First-principles data

Q: What does DFT (PBEsol) give for SrTiO3 (perovskite, 4 f.u. cell, 1 La in place of Sr, 1 Al in place of Ti) (lowest arrangement found, (001) film clamped to the lattice of SrVO3, space group P2, pseudocubic axes a ≤ b) (remark: not checked against measurements; for one orientation of the dopants)?
A: The lattice parameter along the a axis is 3.811 Å, the b-axis lattice constant is 3.811 Å, the unit cell parameter c is 3.915 Å, the cell volume per formula unit is 56.85 Å3 and the average M–X–M angle between connected octahedra is 170.6 °.

Q: What does DFT-LDA give for Ga-substituted rutile TiO2 (8-f.u. supercell, 2 Ga_Ti, 1 oxygen vacancy) ((110) film with in-plane lattice fixed to MoO2, most favorable arrangement found, P1 symmetry, a ≤ b in the ideal rutile frame) (remark: not checked against measurements; for one orientation of the dopants)?
A: The lattice parameter along the a axis is 4.720 Å, the b-axis lattice constant is 4.733 Å, the unit cell parameter c is 2.758 Å, the cell volume per formula unit is 30.81 Å3 and the largest cell-angle deviation Δθ_max from 90° is 0.5 °.

Q: What does r2SCAN+rVV10 give for polar o-ZrO2 with 3.12% of the cations replaced by Cd and 1.56% of the O sites left vacant as compensation (stress-free, Zr31CdO63 SQS supercell, one configuration) (remark: not checked against measurements)?
A: The cell parameter a is 5.271 Å, the b lattice parameter is 5.061 Å and the c lattice parameter is 5.101 Å.

Q: What does r2SCAN+rVV10 give for AlN in the flat-layer P6_3/mmc-type hexagonal structure (planarity imposed), with Zn on 6.25% and W on 2.08% of cation sites (stress-free, Al44Zn3WN48 SQS supercell, one configuration) (remark: not checked against measurements)?
A: The cell parameter a is 3.300 Å and the c lattice parameter is 4.187 Å.